First-principles data

| Crystal | Space group | System | Functional | Remark | Result |
|---|---|---|---|---|---|
| CoPdSb2 | P-3m1 | neutral Co-on-Sb antisite, 36-atom cell | DFT (PBEsol) | - | near-Fermi-level density of states (DOS, window half-width ≈ 0.4 eV) 0.659 states/eV per atom; spin polarisation near the Fermi level -10.04 %; net μ_spin per cell 2.8 μ_B; maximum local spin moment 1.901 μ_B |
| (110) Tl2ZrBr6 surface | C2/m | slab thickness = 11.9 Å | HSE12 | doubtful: the cells may differ in a second way, such as a distortion that only some of them made, so their differences needn't come from the stated change | calculated lowest direct band-gap energy E_dir 4.194 eV |
| Ag2InAsTe4 | I-4 | lead atom occupying an arsenic lattice site, substitution level 1/4 | HSE06 hybrid DFT | doubtful | calculated widest band gap in the vicinity of the Fermi level 0.538 eV |
| ZrTi2Pt4Si4 | Imm2 | - | r2SCAN meta-GGA | - | volume 15.6 Å^3/atom |
| trivanadium tetrasulfide (V3S4) | C2/m | (110) facet, slab thickness = 6.1 Å | r2SCAN meta-GGA | not the ground state; doubtful | magnetic moment per atom 0.29 μ_B/atom |
| TaW3S2Se6 | P-6m2 | P substituting for Se (site 1 of 3), 1 in 18 | rev-vdW-DF2 | - | near-Fermi-level density of states (DOS, window half-width ≈ 0.4 eV) 0.183 states/eV per atom |
| Zr2VCoCu2 | C2/m | - | AM05 | - | volume 14.5 Å^3/atom |
| (110) half-Heusler ZrNiBi surface | - | slab thickness = 4.4 Å | r2SCAN+rVV10 | - | work function 4.11 eV |
| (110) La5Ag4Cu surface | P4/mmm | slab thickness = 10.4 Å | r2SCAN+rVV10 | - | surface energy 0.95 J m⁻² |
| monoclinic Nb6C5 | - | cadmium atom occupying a niobium lattice site (site 2 of 2), substitution level 1/18 | r2SCAN+SOC | doubtful: it includes the strain energy of another functional's geometry | substitution energy E_sub 4.39 eV |
| MgZn5Se4Te2 | P31m | antimony atom occupying a selenium lattice site (site 1 of 2), substitution level 1/12 | MACE-MPA-0 (machine-learned potential) | - | substitution energy E_sub 2.07 eV |
| KLuO2 | R-3m | - | r2SCAN+D3(BJ)-ATM | - | volume 15.1 Å^3/atom |